Simulation summary

## Eu$_2$SnBr$_6$ [#164]
r2SCAN+rVV10 results
mean atomic volume: 31.9 Å3/atom

## LiIn2SbS2 [I-4m2]
r²SCAN results
net magnetic moment μ: 0.00 μ_B/atom